Calculated properties

Crystal	Symmetry	Theory	Remark	ΔE_mix vs. I4 MoOCl₄ and I4 MoOBr₄ [meV atom⁻¹]
ordered MoOBr₀.₅Cl₃.₅	P1	DFT-LDA	doubtful: it includes the strain energy of another functional's geometry	1.123